DFT results

ordered Zr0.5Ti0.5Cl4 (space group P2, #3), biaxial ε∥ = +0.5%, (001) plane by DFT-LDA (remark: doubtful) → hole mass (harmonic mean over directions) 1.797 m_e
NbMn2Al (space group Fm-3m, #225), constrained to the VMn2Al lattice by WC → density of states within about 0.2 eV of the Fermi level 0.768 states/eV per atom, mean Fermi velocity 2.662 10⁵ m/s, spin polarisation near the Fermi level -71.78 %, largest spin moment on one atom 1.022 μB